Simulation summary

transition-state theory on r2SCAN+rVV10 (no better than guessing on published processes) run on pristine Ru(0001) compared to a-SiO2 with a surface OH density of 4.1 per nm², initial uptake of (tert-butylimido)tris(dimethylamido)tantalum after the inhibitor aniline (100 Pa; a full layer wherever it stays), at 10 Pa precursor (remark: this method missed its lab check on sticking probabilities; first steps on ideal surfaces, not a film's selectivity; one patch of a glass that a learned potential made; the slab has a lower form; this approach missed its lab check on selectivity; uptake on Ru(0001) is rough) finished: log10 of the uptake selectivity for Ru(0001) over SiO2 (ratio of rates) at 150 °C = -4.3, log10 of the uptake selectivity for Ru(0001) over SiO2 (ratio of rates) at 250 °C = -5.6, log10 of the uptake selectivity for Ru(0001) over SiO2 (ratio of rates) at 350 °C = -6.3